Ruddlesden-Popper Sr5Hf4O13, stress-free; PBEsol (remark: not checked against measurements); ΔE vs. 4 SrHfO3 (perovskite) + 1 SrO (rock salt): 61.2 meV per formula unit